## NaNpCO₅(1 0 0) [Pmn2₁, no. 31], 4.9 Å thick film
HSE06 results
magnetic moment per atom: 0.25 Bohr magnetons per atom

## TlCrOsO₆(112̄0) [P312, no. 149], 5.1 Å thick film
PBEsol+SOC results
magnetic moment per atom: 0.11 Bohr magnetons per atom

## HfVSe₃Te [Cm, no. 8], nanosheet, number of layers: 1
r²SCAN+D3(BJ) results
magnetic moment per atom: 0.23 Bohr magnetons per atom

## Ra₂LaOsO₆(1 1 0) [Fm3̄m, no. 225], 6.1 Å thick film
HSE06 results
remark: not the ground state
magnetic moment per atom: 0.30 Bohr magnetons per atom

## Ir4Pt2Al3Co3 [I4/mmm]
PBEsol+SOC results
magnetic moment per atom: 0.36 Bohr magnetons per atom

## PtNi₄Cu₄(1 0 0) [I4/mmm, no. 139], 3.8 Å thick film
HSE06 results
magnetic moment per atom: 0.46 Bohr magnetons per atom

## MnNiSe₃ [R3̄, no. 148]
rMS-RPBEl results
magnetic moment per atom: 0.46 Bohr magnetons per atom

## MnFe3PtNi3 [P4mm], (110) surface, 7.3 Å film
HSE06 results
magnetic moment per atom: 2.07 Bohr magnetons per atom

## CrPd₄(0 0 1) [I4/m, no. 87], 3.9 Å thick film
HSE06 results
remark: not the ground state
magnetic moment per atom: 0.82 Bohr magnetons per atom

## MnPd₂Ga, thin film exposing the (100) face, thickness ≈ 8 Å, indexed as {110} in the underlying tetragonal cell
LDA results
magnetic moment per atom: 1.05 Bohr magnetons per atom

## NaCl-type thulium arsenide
HSE06 results
magnetic moment per atom: 0.83 Bohr magnetons per atom

## HfV₂SnS₈ [Pm, no. 6], nanosheet, number of layers: 1
BEEF-vdW results
magnetic moment per atom: 0.17 Bohr magnetons per atom

## MnSnS₄ [P2/m, no. 10]
rVV10+SOC results
magnetic moment per atom: 0.47 Bohr magnetons per atom

## Nb₄CrN₅(1 0 0) [I4/m, no. 87], 10.3 Å thick film
HSE06 results
magnetic moment per atom: 0.35 Bohr magnetons per atom

## RuCu4Ni4 [I4/mmm]
LDA (VWN) results
magnetic moment per atom: 0.34 Bohr magnetons per atom

## ErCuAl [P6̄2m, no. 189]
LDA+U results
magnetic moment per atom: 1.01 Bohr magnetons per atom
measured: saturation moment per atom = 2.42 μB (Fe2P type, printed per rare-earth atom)

## CrRh₆Pd [P4/mmm, no. 123]
PBEsol results
remark: doubtful
magnetic moment per atom: 0.06 Bohr magnetons per atom

## UCoP₂ [P4/nmm, no. 129]
PBEsol results
magnetic moment per atom: 0.39 Bohr magnetons per atom

## YMn₂B₂ [I4/mmm, no. 139]
rVV10 results
magnetic moment per atom: 0.30 Bohr magnetons per atom

## Ga₂MnWO₈ [Cmmm, no. 65]
r2SCAN results
magnetic moment per atom: 0.25 Bohr magnetons per atom

## Sc₂V₂O₇ [C2/m, no. 12]
LDA results
magnetic moment per atom: 0.18 Bohr magnetons per atom

## Mn₂CoZn [F4̄3m, no. 216]
TASK results
magnetic moment per atom: 2.08 Bohr magnetons per atom

## MnCoPtAl(1 1 0) [F4̄3m, no. 216], 4.2 Å thick film
GAM results
magnetic moment per atom: 1.40 Bohr magnetons per atom

## YNpSb2 [P4/mmm]
r2SCAN results
magnetic moment per atom: 0.99 Bohr magnetons per atom

## GdFe2B2 [I4/mmm], (101) surface, 6.7 Å film
HSEsol results
magnetic moment per atom: 2.20 Bohr magnetons per atom

## Na₂UI₆ [R3̄, no. 148], nanosheet, 2-layer slab
TASK results
magnetic moment per atom: 0.22 Bohr magnetons per atom

## Fe₅Co₃ [I4/mmm, no. 139]
r2SCAN results
magnetic moment per atom: 2.38 Bohr magnetons per atom

## U₂AsN₂ [P3̄m1, no. 164]
OFR2 results
magnetic moment per atom: 0.60 Bohr magnetons per atom

## Y2CoNi3Si4 [P-4m2]
optPBE-vdW results
magnetic moment per atom: 0.05 Bohr magnetons per atom

## Mn₅Ga₆(0 0 1) [Immm, no. 71], 11.8 Å thick film
PBEsol results
magnetic moment per atom: 1.22 Bohr magnetons per atom

## Pt₄Ni₄Ga, thin film exposing the (100) face, thickness t ≈ 8 Å (ordered-cell indices)
MS1 results
remark: doubtful
magnetic moment per atom: 0.42 Bohr magnetons per atom

## RuCoNiCu₂Al₅ [Amm2, no. 38]
HSE12s results
magnetic moment per atom: 0.11 Bohr magnetons per atom